{"formula": "Hf2CN", "sg": "R3m", "case": "neutral Hf vacancy (next to 3 C and 1 N), 28-atom cell, from the pure elements", "xc": "optB88-vdW", "remark": "doubtful: it includes the strain energy of another functional's geometry", "formation energy [eV]": 5.51}
{"formula": "Si5GeSn4", "sg": "Imm2", "case": "neutral Sn-on-Si antisite (site 5 of 5), 30-atom cell, from the pure elements", "xc": "LDA", "remark": "doubtful: it includes the strain energy of another functional's geometry", "formation energy [eV]": -0.27}
{"formula": "NbW2ReSe8", "sg": "No. 44", "case": "neutral tungsten on the selenium site (site 1 of 4), relative to the pure elements, supercell of 24 atoms", "xc": "r2SCAN+rVV10", "remark": "doubtful: a missing or small moment may come from starting with too little spin, or none", "formation energy [eV]": 6.24}
{"formula": "NaInGe", "sg": "No. 216", "case": "neutral interstitial germanium, relative to the pure elements, supercell of 24 atoms", "xc": "MACE-MPA-0 (machine-learned potential)", "formation energy [eV]": 1.07}
{"formula": "BaGaSnSb3", "sg": "No. 11", "case": "neutral vacancy on the antimony sublattice (next to 2 Ba, 3 Ga and 1 Sn), relative to the pure elements, supercell of 24 atoms", "xc": "PBEsol", "formation energy [eV]": 1.33}
{"formula": "BaLaBi", "sg": "No. 139", "case": "neutral lanthanum on the barium site, relative to the pure elements, supercell of 30 atoms", "xc": "PET-MAD-S 1.6 (machine-learned potential)", "formation energy [eV]": 0.54}
{"formula": "Nb6WIr", "sg": "No. 38", "case": "neutral interstitial hydrogen atom, relative to the pure elements, supercell of 32 atoms", "xc": "LDA", "remark": "doubtful: it includes the strain energy of another functional's geometry", "formation energy [eV]": -0.56}
{"formula": "Al6PAs5", "sg": "No. 115", "case": "neutral vacancy on the aluminum sublattice (site 2 of 3), relative to the pure elements, supercell of 48 atoms", "xc": "r²SCAN", "remark": "doubtful: the cell, or its vacuum, may be too small for this result", "formation energy [eV]": 3.99}
{"formula": "Mg2CoH5", "sg": "P4/nmm", "case": "neutral H vacancy (site 2 of 2), 32-atom cell, from the pure elements", "xc": "revTPSS", "remark": "doubtful: it includes the strain energy of another functional's geometry", "formation energy [eV]": 1.06}
{"formula": "ordered HgSe0.75Te0.25", "sg": "No. 31", "case": "neutral vacancy on the mercury sublattice (site 1 of 3), relative to the pure elements, supercell of 32 atoms", "xc": "rMS-RPBEl", "remark": "doubtful: it includes the strain energy of another functional's geometry", "formation energy [eV]": 1.78}
{"formula": "Sr4GeTeI2", "sg": "No. 10", "case": "neutral germanium on the iodine site (site 1 of 2), relative to the pure elements, supercell of 32 atoms", "xc": "PET-OMat-S (machine-learned potential)", "formation energy [eV]": 3.13}
{"formula": "Ti5Te8", "sg": "No. 12", "case": "neutral interstitial titanium, Te-rich environment, 26 atoms per supercell", "xc": "PBEsol", "formation energy [eV]": 1.23}
{"formula": "Ba2NiTe4O10Cl2", "sg": "No. 2", "case": "neutral vacancy on the tellurium sublattice (3-fold site), relative to the pure elements, supercell of 38 atoms", "xc": "HSE06", "remark": "doubtful", "formation energy [eV]": 7.46}
{"formula": "Hf4Ta2Al3C3", "sg": "No. 15", "case": "neutral vacancy on the aluminum sublattice (site 1 of 2), relative to the pure elements, supercell of 24 atoms", "xc": "PBEsol", "formation energy [eV]": 3.15}
{"formula": "ScPt2Zn2Ga2", "sg": "No. 166", "case": "neutral zinc on the scandium site, relative to the pure elements, supercell of 28 atoms", "xc": "PBEsol", "formation energy [eV]": 2.23}
{"formula": "HfZr3NbN5", "sg": "No. 160", "case": "neutral vacancy on the zirconium sublattice (site 3 of 3), relative to the pure elements, supercell of 30 atoms", "xc": "HSE06", "remark": "doubtful: it includes the strain energy of another functional's geometry", "formation energy [eV]": 2.68}
{"formula": "MnS2", "sg": "Pm", "case": "neutral S vacancy (site 2 of 4), 24-atom cell, Mn-rich", "xc": "rVV10", "remark": "doubtful: a label or description may not fit the structure that was computed", "formation energy [eV]": 0.24}
{"formula": "TiMo3Te8", "sg": "No. 187", "case": "neutral vacancy on the tellurium sublattice (site 1 of 4), relative to the pure elements, supercell of 36 atoms", "xc": "r2SCAN+rVV10", "formation energy [eV]": 2.47}
{"formula": "SrAg2InGa", "sg": "No. 44", "case": "neutral interstitial gallium, relative to the pure elements, supercell of 25 atoms", "xc": "PET-OMat-S (machine-learned potential)", "formation energy [eV]": 0.91}
{"formula": "Ta4Nb3V", "sg": "No. 123", "case": "neutral vacancy on the niobium sublattice (14-fold site), relative to the pure elements, supercell of 32 atoms", "xc": "optB88-vdW", "remark": "doubtful: it includes the strain energy of another functional's geometry", "formation energy [eV]": 2.72}
{"formula": "HfSnS2Te2", "sg": "No. 164", "case": "neutral vacancy on the sulfur sublattice, relative to the pure elements, supercell of 24 atoms", "xc": "PET-OMAD-S (machine-learned potential)", "remark": "doubtful: it includes the strain energy of another functional's geometry", "formation energy [eV]": 1.61}
{"formula": "YSc4In3N8", "sg": "No. 6", "case": "neutral yttrium on the indium site (site 2 of 3), relative to the pure elements, supercell of 32 atoms", "xc": "HSE06", "remark": "doubtful: it includes the strain energy of another functional's geometry", "formation energy [eV]": -4.23}
{"formula": "SrCa6Mg2", "sg": "P4/mmm", "case": "neutral Ca vacancy (site 2 of 3), 36-atom cell, from the pure elements", "xc": "BEEF-vdW", "remark": "doubtful: it includes the strain energy of another functional's geometry", "formation energy [eV]": 1.05}
{"formula": "Ca2Pt4ZnSi3", "sg": "No. 115", "case": "neutral vacancy on the platinum sublattice (site 1 of 3), relative to the pure elements, supercell of 40 atoms", "xc": "PBEsol", "formation energy [eV]": 1.78}